With r²SCAN, we obtain for fcc Ir symmetric tilt Σ5 (310)/[001] GB with Ge solute (solute concentration at the boundary of 1 atom/0.94 nm²) (remark: this method missed its lab check) a lowest segregation energy, referenced to a substitutional site in bulk Ir (negative values favour segregation) of -0.86 eV.

Calculations on interfacial W in the Ir(111)/Ta-TaN(0001) coincidence interface (Ta-terminated TaN, WC structure type) (1 solute per 1.02 nm², 16:13 surface unit cell match, twist angle 13.9°, TaN strain 2.7% and 2.7%) with RPBE (remark: not checked against measurements; an idealized interface, with no sites tried inside the TaN) yield a lowest segregation energy, referenced to a substitutional site in bulk Ir (negative values favour segregation) of 0.14 eV.